{"compound": "one excess Cu atom in hydrogenated a-Si with 10% H", "system": "defect charge 0, energetically preferred site of each cell, arithmetic mean over cells", "method": "PBEsol on r2SCAN geometries", "remark": "not checked against measurements; a learned potential made the glass; charge or spin leaves the guest in some cells; the glass settled further in some cells", "solution energy (against bulk Cu) [eV]": 0.20, "solution energy (against a free Cu atom) [eV]": -3.87}
{"compound": "NbB2", "space_group": "P6/mmm", "system": "Cu on B's site", "method": "r2SCAN", "remark": "not checked against measurements; the ideal crystal is unstable in this method", "solution energy (against bulk Cu and bulk B) [eV]": 1.27}
{"compound": "amorphous hydrogenated silicon carbonitride (a-SiCN:H) containing 21 at.% hydrogen (Si₄₆N₃₂C₂₆H₂₈ model)", "system": "one Kr atom, min.-energy site, 1 cell, d(center–nearest atom) = 2.22 Å in pristine glass, min. contact d(Kr···H) = 2.28 Å", "method": "r2SCAN on r2SCAN+rVV10 geometries", "remark": "not checked against measurements; the glass is a bond-switching model", "solution energy (from the free gas, negative if bound) [eV]": 0.69}
{"compound": "NiSi", "space_group": "Pnma", "system": "Zn on Ni's site, rich limits set by the pure elements or spontaneous vacancies, ignoring other compounds", "method": "r2SCAN", "remark": "not checked against measurements", "solution energy (Ni-rich, Zn from bulk Zn) [eV]": 2.28, "solution energy (Si-rich, Zn from bulk Zn) [eV]": 1.33}